## anatase titania, Al_Ti, charge +1, spin 1, about Cs symmetry, nucleus: Ti with 6 O at 1.85 to 2.10 Å, 2.1 Å from the atom with the most spin
DD-PBE0 on HSE06 geometries results
remark: a lower, rearranged state exists
A_iso(⁴⁷Ti): 1.56 MHz
anisotropic HFCC b(⁴⁷Ti) in A∥ = A_iso + 2b: -0.10 MHz
e²qQ/h of ⁴⁷Ti: 23.7 MHz
spin-up minus spin-down electron count in the atom's Voronoi cell: -0.024 electrons